Simulation summary

r²SCAN on HSE06 geometries run on monoclinic HfO2, Sc–Li complex (Sc_Hf–Li_i), charge +1, spin 1/2, about C1 symmetry, nucleus: Hf with 7 O at 2.04 to 2.21 Å, 2.21 Å from the atom with the most spin (remark: the isotropic part lacks core polarization) finished: isotropic ¹⁷⁷Hf hyperfine coupling a = -13.0 MHz, axial ¹⁷⁷Hf hyperfine coupling b (A∥ = a + 2b) = -0.37 MHz
r²SCAN on HSE06 geometries run on ordered Hf0.5Zr0.5O2 in Pc, F–F complex (F_O–F_O), polar orthorhombic phase, Hf and Zr in alternate (001) planes, charge +1, spin 1/2, on the O site with 1 Hf and 2 Zr at a mean 2.11 Å and the O site with 2 Hf and 1 Zr at a mean 2.11 Å, about C1 symmetry, nucleus: Hf with 7 O at 2.06 to 2.32 Å, 3.27 Å from the atom with the most spin (remark: hardly checked against measurements for such a metal; this charge is never the stable one; the isotropic part lacks core polarization) finished: isotropic ¹⁷⁷Hf hyperfine coupling a = -15.2 MHz, axial ¹⁷⁷Hf hyperfine coupling b (A∥ = a + 2b) = 1.46 MHz
DD-PBE0 on HSE06 geometries run on HfSiO4 in I41/amd, Cu on Hf's site, charge -2, spin 1/2, about C2v symmetry, nucleus: Hf with 8 O at 2.01 to 2.30 Å, 3.57 Å from the atom with the most spin, mean of 2 alike (remark: hardly checked against measurements for such a metal; the isotropic part lacks core polarization) finished: isotropic ¹⁷⁷Hf hyperfine coupling a = -1.19 MHz, axial ¹⁷⁷Hf hyperfine coupling b (A∥ = a + 2b) = 0.05 MHz
r²SCAN on HSE06 geometries run on alpha-Al2O3 in R-3c, Hf–Y complex (Hf_Al–Y_Al), charge 0, spin 1/2, about C3 symmetry, nucleus: Hf with 6 O at 2.04 to 2.14 Å, part of the defect and with the most spin (remark: hardly checked against measurements for such a metal; the orbital term is left out, and may be large; the isotropic part lacks core polarization) finished: isotropic ¹⁷⁷Hf hyperfine coupling a = 51.2 MHz, axial ¹⁷⁷Hf hyperfine coupling b (A∥ = a + 2b) = 5.62 MHz